Simulation summary

AgSbS2 (silver antimony disulfide) [Pnma] by rev-vdW-DF2 → formation energy -0.3 eV/atom [observed: AgSbS2 (phase not stated): formation enthalpy -103 kJ/mol (298 K, EMF)]